With r²SCAN, we obtain for the calcium osmium oxide Ca<sub>2</sub>OsO<sub>6</sub> (P-3) a ρ of 5.790 g/cc, an average nearest-neighbor distance of 1.958 Å, a lattice parameter a of 5.351 Å, a c-axis length of 4.237 Å and a mean Ca-site bond distance (CN = 12) of 2.688 Å.
With GGA-PBEsol, we obtain for the tungsten titanium nitride W<sub>5</sub>TiN<sub>6</sub> (P-6m2) a formation enthalpy of -0.58 eV atom⁻¹.
With r²SCAN, we obtain for Y3Sc5O4 (C2) a lattice parameter a of 6.418 Å, a b-axis lattice constant of 10.12 Å, a c-axis length of 6.412 Å, a ρ of 4.433 g/cc, an average nearest-neighbor distance of 2.237 Å and a conventional unit-cell parameter β of 92.73 °.
With GGA-PBEsol, we obtain for Ru<sub>4</sub>C<sub>2</sub>SSe (P-6m2) a formation enthalpy of 0.29 eV atom⁻¹.